Q: What does DFT-r2SCAN give for N3 Np1 Sr2 [Cmc21, No. 36]?
A: The V/N is 17.5 A^3/atom.

Q: What does r2SCAN+rVV10 give for Dy1 Gd1 I2 Se2 [Pmm2, No. 25]?
A: The V/N is 35.4 A^3/atom.

Task: estimate the DFT-r2SCAN result for Fe9 Hf2 Zr1 [R-3m, No. 166].
Answer: V/N 14.0 A^3/atom

Q: What does r2SCAN+rVV10 give for P1 S2 Se3 Th6 [C2/m, No. 12]?
A: The V/N is 24.9 A^3/atom.

Q: What does DFT-r2SCAN give for TmNi4Cd [F-43m]?
A: The V/N is 13.8 A^3/atom.

Q: What does DFT-r2SCAN give for In5 Sn1 Sr2 [I4mm, No. 107]?
A: The V/N is 29.9 A^3/atom.

Task: estimate the DFT-r2SCAN result for Ga2 Tb3 [I4/mcm, No. 140].
Answer: V/N 25.2 A^3/atom

Q: What does r2SCAN+rVV10 give for Au2 Ba1 Bi4 [P42/mnm, No. 136]?
A: The V/N is 29.4 A^3/atom.